We ran HSE06 on Sr_Zr in ordered Hf₀.₅Zr₀.₅O₂ [Cmmm, #65] (with the pure elements as reservoirs) (remark: a hybrid suits this metal reservoir poorly; not checked against measurements) and found that its midgap formation energy is 4.47 eV, its favoured charge state with the Fermi energy at the middle of the band gap is -2 e, its defect formation energy of the +1 charge state for EF at the valence band edge is 7.75 eV and its defect formation energy of the -2 charge state for EF at the valence band edge is 9.83 eV. When Cd-doped AlSb (F-43m, 2.7×10²⁰ cm⁻³, 1.56% of Al sites substituted) (periodic array of neutral dopants, at the undoped r2SCAN+rVV10 lattice) is calculated with r²SCAN (remark: the same calculation in HSE06 missed its lab check), the relative change in the optical effective mass due to spin-orbit coupling for the undoped host at the same hole density in the rigid-band approximation is 19 %. When sphalerite-type GaN with Fe occupying 4.17% of the cation sublattice (stress-free, one quasi-random Ga46Fe2N48 cell) is calculated with HSE06 on r2SCAN+rVV10 geometries (remark: not checked against measurements), the highest occupied level relative to that of the wurtzite phase, aligned at the anions is 0.01 eV and the E_CBM − E_CBM(wurtzite), aligned at the anions is -0.18 eV. When a single Mo adatom at a close-packed step of V(110) is calculated with transition-state theory on RPBE with PBEsol's prefactor (remark: the same calculation in r2SCAN+rVV10 missed its lab check on barriers; the adatom is metastable, as it's lower once it enters or rearranges the surface), the hop frequency per pathway along the bottom of the step at 25 °C is 1.3e+08 s⁻¹, the hop frequency per pathway along the bottom of the step at 100 °C is 9.1e+08 s⁻¹, the hop frequency per pathway along the bottom of the step at 250 °C is 8.3e+09 s⁻¹ and the hop frequency per pathway along the bottom of the step at 400 °C is 2.9e+10 s⁻¹. When Fe_Rh in cubic AlRh [Pm3̄m, #221] is calculated with PBEsol on r2SCAN geometries (remark: not checked against measurements), the Fe impurity formation energy, referenced to bulk Fe and bulk Rh is 1.22 eV. When the Ca_Al–F_O center in corundum (Al₂O₃) (charge +2, spin 1, about C1 symmetry, nucleus: Ca with 1 F at 2.10 Å and 5 O at 2.14 to 2.28 Å, part of the defect, 4.06 Å from the atom with the most spin) is calculated with HSE06 (remark: the isotropic part lacks core polarization), the principal ⁴³Ca hyperfine coupling smallest in magnitude is -9.04 MHz, the intermediate-magnitude principal value of the ⁴³Ca hyperfine tensor is -12.4 MHz and the ⁴³Ca principal hyperfine constant A3 (largest in magnitude) is -15.6 MHz. We ran ωB97X-D3(BJ) on the reactant complex of the gas-phase reaction Mo(cyclo[CH2CHCHCHCHCHCH])(CO)2 + Si(OH)(CH3)(OSiH3)2 → MoH(cyclo[CH2CHCHCHCHCHCH])(OSi(CH3)(OSiH3)2)(CO)2 (singlet; second reactant: a molecular model of a silanol beside a methyl; surface modeled: a low-k organosilicate) and found that its H–O separation for the bond that undergoes scission in the reaction is 0.97 Å, its Mayer bond order for the hydrogen–oxygen bond that undergoes cleavage in the reaction is 0.90, its r_Mo–H (bond formed during the reaction) is 2.79 Å, its MBO(Mo–H) for the bond formed during the reaction is 0.00, its r_Mo–O (bond formed during the reaction) is 3.70 Å and its MBO(Mo–O) for the bond formed during the reaction is 0.00. When the vapor-phase ligand metathesis of ReF₆ with AlCl₃ giving ReClF₅ and AlCl₂F is calculated with ωB97X-D3(BJ), the length of the new rhenium–chlorine bond in the first reaction product is 2.24 Å, the MBO of the newly formed Re–Cl bond in product 1 is 1.22, the q_Hirshfeld(Re) in product 1 is 0.84 e, the Al–F internuclear separation for the new bond in the second-listed product is 1.64 Å, the Mayer bond order of the new Al-F bond in the second product is 1.15 and the Al Hirshfeld charge (product 2) is 0.64 e. When the gas-phase ion-pair formation e⁻ + S(OtBu)2 → S(OtBu)⁻ + OtBu⁺ (rearranged) + e⁻ is calculated with r2SCAN-D4//ωB97X-D3(BJ) (remark: not checked against measurements), the thermodynamic threshold energy at 0 K is 7.02 eV. When Ca diffusion via vacancies in orthorhombic ZrSi₂ [Cmcm, #63] (on Si's site, paired with a vacancy of Si, axes c < a < b) is calculated with r²SCAN (remark: this method missed its lab check), the activation energy of diffusion at a fixed vacancy concentration is 0.80 eV. We ran RPBE//rev-vdW-DF2 on CH₃CH₂O* → CH₃CHO* + H* on Pt(111) (remark: the top lies below the separated reactants or products) and found that its activation energy (Ea) relative to the adsorbed reactant state is -0.03 eV. When the etch step (*N)SiF3 + H(g) → *N• + SiHF3(g) (H• breaking the last Si-N back bond, from the Si side; once the site has reacted with 2 HF) on β-Si₃N₄(0001) with NH₂ and NH coverages of 6.0 and 6.0 nm⁻² (1.50 nm² cell) is calculated with HSE06-D3(BJ)//r2SCAN+rVV10 with a ωB97M-V cluster correction (remark: not checked against measurements), the reactant adsorption energy (negative if bound) is 0.04 eV, the reaction energy from separated reactants to separated products is 0.92 eV, the reaction energy before product desorption (relative to isolated reactants) is 0.60 eV and the desorption energy of the gas-phase product is 0.32 eV. When the etch step CHF3(g) → CHF2 (on 1 O) + F (on 1 Ge) (CHF3 breaking its C-F bond) on bare GeO₂ rutile (110) (1.07 nm² cell) is calculated with r2SCAN+rVV10 (remark: sensitive to the slab's thickness), the barrier ZPE correction (referenced to the adsorbed initial state) is -0.07 eV, the ZPE correction to the transition-state energy relative to the separated reactants is -0.04 eV, the ΔZPE for reactant adsorption is 0.03 eV and the ZPE correction to the reaction energy (separated reactants → product) is 0.04 eV. When the reaction Ru(EtCp)(dmpd)* → Ru(EtCp)* + dmpd* on Ru(10-15) precovered with 5.9 NH per nm² (1.69 nm² cell, dmpd: 2,4-dimethylpentadienyl) is calculated with rev-vdW-DF2 (remark: the layer rearranges into a higher form than its reference, and a lower one may exist; the search may have missed a lower arrangement of the layer), the r(Ru···C) of the scissile bond in the transition structure is 3.23 Å, the ν‡ (magnitude of the imaginary frequency, fixed slab) is 30 cm^-1, the net atomic Bader charges summed over the adsorbate in the transition state is -0.44 e and the ZPVE correction to the forward barrier height is 0.00 eV. We ran r2SCAN+rVV10 on the band of the twist of NH2 bonded to two Hf (mixed with the wag of NH2 bonded to two Hf; 2 modes per cell) at the reacting site before the step N-H* + MoO2Cl2 → N-MoO2Cl* + HCl on aminated monoclinic-phase HfO₂(001) surface with 3.8 nm⁻² bridging NH₂ plus 3.8 nm⁻² bridging OH (1.1 nm² cell) and found that its portion of the band attributable to the stated motion is 59 %. When cyclo-C(CH₃)N(CH₃)SiN(CH₃) adsorbed on Ni(111) is calculated with rev-vdW-DF2, the shortest C–Ni bond length between adsorbate and surface is 2.00 Å, the shortest N–Ni bond length between adsorbate and surface is 1.97 Å, the shortest Si–Ni bond length between adsorbate and surface is 2.22 Å, the intra-adsorbate C–C bond length is 1.51 Å, the maximum C-N bond length within the adsorbate is 1.47 Å and the d_N–Si of the adsorbed species is 1.88 Å.